formula & case & functional & result \\
\hline
gaseous GeS⁻ & doublet, anion of: germanium monosulfide & ωB97X-D3(BJ) & germanium–sulfur distance 2.099 Å \\
transition state 1 of the GeH$_2$(OH)-SGeH$_3$ + OH⁻ reaction in water (Ge–S scission, cluster model of GeS$_2$) & 3 further explicit waters, etchant at 1 mol/L, associative path; at this point: Ge-O forms and H transfer & B3LYP-D4/C-PCM & Ge–S distance to the leaving group 2.380 Å; imaginary frequency magnitude 692 cm-1; length of the partially formed Ge-O bond 2.222 Å; bond angle between the attacking and departing groups 177 ° \\
second intermediate in the aqueous oxidation of the Ge-S bond of GeH2(OH)-SGeH3 (a cluster model of GeS2) by Br2 & 3 further explicit waters, etchant at 1 mol/L, multistep oxidation; at this point: with the bond broken and a new group on the center & B3LYP-D4/C-PCM & Ge–S distance to the leaving group 4.370 Å \\
the second transition state in the aqueous cleavage of the Ge-S bond of Ge(OH)3-SGeH3 (a cluster model of sulfur-passivated germanium) by HCl & 3 further explicit waters, etchant at 1 mol/L, its parts already together, associative path; at this point: Ge-S breaks & B3LYP-D4/C-PCM & Ge–S distance to the leaving group 2.823 Å; imaginary frequency magnitude 63 cm-1 \\
second transition state in the aqueous cleavage of the Ge-S bond of Ge(OH)3-SGeH3 (a cluster model of sulfur-passivated germanium) by H3PO4 & 3 further explicit waters, etchant at 1 mol/L, associative path; at this point: Ge-S breaks and H transfer & B3LYP-D4/C-PCM & Ge–S distance to the leaving group 3.205 Å; imaginary frequency magnitude 68 cm-1 \\
the second transition state in the aqueous cleavage of the Ge-S bond of GeH2(OH)-SGeH3 (a cluster model of GeS2) by HF & 3 further explicit waters, etchant at 1 mol/L, associative path; at this point: Ge-S breaks and H transfer & B3LYP-D4/C-PCM & Ge–S distance to the leaving group 3.011 Å; imaginary frequency magnitude 990 cm-1 \\
intermediate in the aqueous cleavage of the Ge-S bond of GeH2(OH)-SGeH3 (a cluster model of GeS2) by water & 3 further explicit waters, in pure water, associative path; at this point: adduct & B3LYP-D4/C-PCM & Ge–S distance to the leaving group 2.565 Å \\
gaseous Ge(SMe)4 & name: tetrakis(methanethiolato)germane & ωB97X-D3(BJ) & Ge(center)–S(ligand) distance 2.195 Å; smallest angle between two Ge–S bonds at the same Ge atom 104 °; largest sulfur–germanium–sulfur bond angle 112 ° \\